First-principles data

bond scission in CHCCHCHC* to give CHCCH* and CHC* on the N-terminated ε-TaN(10-11) slab; RPBE//rev-vdW-DF2 (remark: the barrier may be far too high, as the path may not begin at the reactant's lowest pose); forward activation barrier from the adsorbed reactant 1.44 eV
pristine Ru(0001), reaction HfCp(NMe2)3 → C11H22HfN3* + H* (by C-H scission; HfCp(NMe2)3 = (cyclopentadienyl)tris(dimethylamido)hafnium) at a full inhibitor layer of N,N-dimethylaniline (bound by PhNMe2 → C8H10N* + ½ H2; 1.9 per nm²), less one molecule per cell,, supercell area 1.57 nm², p_gas = 10 Pa; transition-state theory on optB88-vdW//r2SCAN+rVV10 (remark: not checked against measurements; with estimated vibrations); Arrhenius E_a of the reaction from the adsorbed state at 250 °C 0.09 eV; log10 of the rate constant from the adsorbed state in s⁻¹ at 250 °C 7.5; log10 of the back-reaction rate constant in s⁻¹ at 250 °C 5.8; log10 of the reactive uptake coefficient at 250 °C 0.0
diamond cubic silicon (space group No. 227), complex formed by substitutional carbon and substitutional platinum, charge -1, Cs but nearly C3v symmetry, local vibrational mode: the highest of 2; PBEsol at r2SCAN's lattice; ω_harm (64-site cell, 1 k-point) 672 1/cm
C (space group Fd-3m), recoiling C atom, bonded to 4 C, 184-atom cell at 0 K, kicked about 3° off [110], 37° from pointing at a bonded neighbour, on a line that passes 0.1 Å from the C atom 2.5 Å ahead, one trajectory after a recoil of 61.6 eV; RPBE on r2SCAN geometries (remark: not checked against measurements; run without spin, though a magnetic state lies lower); stored energy E_stored of the displacement damage after structural relaxation 24.89 eV